Computed values

We ran rev-vdW-DF2 on the elementary step SiN* → N* + Si* on the Al-terminated (110) surface of γ-phase TiAl (remark: not checked against measurements) and found that its reaction energy (each species adsorbed separately) is -0.08 eV. When the reaction OCH(O)NCHO* → NCHO* + HCOO* on Cu(111) is calculated with optB88-vdW//rev-vdW-DF2 (remark: not checked against measurements), the reaction energy (each species adsorbed separately) is -0.51 eV. We ran r2SCAN on HSE06 geometries on the (Al_Ga–V_Ga) defect complex in wurtzite GaN [P63mc, hexagonal] (charge -1, spin 1, about C1 symmetry, nucleus: Ga with 4 N at 1.92 to 1.96 Å, 1.92 Å from the atom with the most spin, the highest in isotropic coupling's size of 3 such) (remark: the isotropic part lacks core polarization; in a test radical the isotropic part was over 25% off the all-electron value) and found that its isotropic ⁶⁹Ga hyperfine coupling a is -51.4 MHz and its axial ⁶⁹Ga hyperfine coupling b (A∥ = a + 2b) is 0.52 MHz. We ran HSE06 on r2SCAN+rVV10 geometries on Hf0.5Zr0.5O2:Al (6.25 cat%) in the monoclinic P21/c phase with compensating V_O on 1.56% of sites (in-plane lattice fixed to the polar phase's (111) plane at +1% biaxial strain, most stable orientation of this phase, one Hf15Zr15Al2O63 special quasirandom structure) (remark: not checked against measurements; the monoclinic phase is strongly distorted) and found that its highest filled level relative to the polar Pca21 film's (aligned at the anions) is -0.09 eV and its lowest empty level relative to the polar Pca21 film's (aligned at the anions) is 0.34 eV. When Ag at the Σ5 [001] symmetric tilt grain boundary with (210) boundary plane in fcc Rh (occupying Rh lattice sites, 3.1 solutes per nm²) is calculated with LAK + Landauer transport (remark: the same calculation in r2SCAN missed its lab check on pure metals' clean boundaries; may not be converged), the specific resistance added to the clean boundary's is 0.106 fΩ m², the specific resistance is 0.408 fΩ m², the mean electron reflection probability is 49.1 % and the Landauer conductance per area is 1.206 ×10¹⁵ S/m². We ran HISS on O vacancy with 2 added F atoms near the amorphous Al2O3/amorphous InGaZnO4 interface (1.2 Å into the a-Al2O3 from interface 1) (remark: one site in one model; includes a wider rearrangement of the stack; a lower structure may be missing; not checked against measurements) and found that its binding energy (positive if bound) relative to 2 free F atoms (Fermi level at the VBM of amorphous InGaZnO4) is 2.25 eV, its binding energy (positive if bound) relative to 2 free F atoms (Fermi level at mid-gap of amorphous InGaZnO4) is 5.80 eV and its binding energy (positive if bound) relative to 2 free F atoms (Fermi level at the CBM of amorphous InGaZnO4) is 9.35 eV. When L12 TaRh3 [Pm-3m] is calculated with RPBE (remark: not checked against measurements), the squared Drude plasma energy is 28.8 eV². We ran r2SCAN-D4/SMD//B3LYP-D4 on the Si–N scission reaction between F⁻ and a water-solvated silicon nitride cluster (Si(NHSiH3)2F-NHSiH3) (3 additional explicit waters, etchant concentration 1 mol/L, associative mechanism, alternative to the lowest-energy path located) (remark: this method missed its lab check; ωB97M-V's Si-N barriers are far below those from measured etch rates) and found that its Gibbs energy barrier at 25 °C (largest rise from the reactants or any minimum reached first) is 70.5 kJ/mol. We ran HSE06-D3//r2SCAN+rVV10 on BCl3 on Si(100)-(2×1) with each dimer atom capped by a single H (0.85 intact molecules per nm²) (remark: not checked against measurements) and found that its adsorption energy (negative if bound) is -0.36 eV. We ran DFT (r2SCAN) on Ga migration by the vacancy mechanism in fcc Ir [Fm-3m] (path: the lowest for long-range travel, on Ir's site, paired with a vacancy of Ir) (remark: the same calculation in PBEsol missed its lab check) and found that its lowest principal value of the saddle's elastic dipole less the ground state's orientation average (positive if it expands the crystal) is -1.9 eV, its middle principal value of the saddle's elastic dipole less the ground state's orientation average (positive if it expands the crystal) is 3.9 eV and its highest principal value of the saddle's elastic dipole less the ground state's orientation average (positive if it expands the crystal) is 15.6 eV. When the isolated neutral Pd–Xe diatomic system (classical trajectories on the repulsive branch of the lowest potential curve found, at the stated c.m. energy) is calculated with scalar-relativistic CCSD(T) (remark: not checked against measurements), the momentum-transfer cross section (at 100 eV) is 5.38 Å². We ran a collision-limit estimate on ωB97M-V//PBE0-D3(BJ) on the gas-phase reaction Fe(CO)4(NMe3) → Fe(CO)4 + NMe3 (remark: not checked against measurements; unsure, as CCSD(T) disagrees; a ground state's spin is unsure) and found that its log10 of an upper bound on the high-pressure rate constant in s⁻¹ (200 °C) is 9.5, its log10 of an upper bound on the high-pressure rate constant in s⁻¹ (300 °C) is 11.4 and its log10 of an upper bound on the high-pressure rate constant in s⁻¹ (400 °C) is 12.8. When the reaction Si(CH3)3(N(CH3)2)* → Si(CH3)2(N(CH3)2)* + CH3* on W(110) is calculated with rev-vdW-DF2 (remark: not checked against measurements), the reaction energy (each species adsorbed separately) is -1.56 eV. When S_i at the asymmetric 70° GB (10 -6 -4 1)/(8 -6 -2 -9), hcp Ru (number 25 of 76 candidate sites, most stable first, ranked by a machine-learned force field, solute areal density 0.99 nm⁻²) is calculated with r2SCAN + Landauer transport (remark: this method missed its lab check on pure metals' clean boundaries), the specific resistance added to the clean boundary's is 0.095 fΩ m², the specific resistance is 0.855 fΩ m², the mean electron reflection probability (incident from the (10 -6 -4 1) grain) is 54.7 %, the mean electron reflection probability (incident from the (8 -6 -2 -9) grain) is 60.1 % and the Landauer conductance per area is 0.6718 ×10¹⁵ S/m². When orthorhombic Pca2₁ HfO2 ((011) layer strained biaxially by +2%, no domain walls, long axis as 1 and polarization direction as 3, fluorite taken as the nonpolar reference) is calculated with DFT-PBEsol (remark: not checked against measurements), the elastic constant C11 is 290 GPa, the elastic constant C22 is 367 GPa, the elastic constant C33 is 366 GPa, the elastic constant C23 is 113 GPa, the elastic constant C13 is 76 GPa and the elastic constant C12 is 107 GPa. We ran DFT (r2SCAN) on Mo on B's site in Al7BN8 [Cm] (an ordered alloy) (remark: this charge state isn't settled) and found that its Bader charge of the Mo atom (defect charge 0) is 1.56 e.